Pd15CuZn4 (#123) | r²SCAN | real part of the dielectric function at 633 nm -9.4 | Im(ε) at 633 nm 17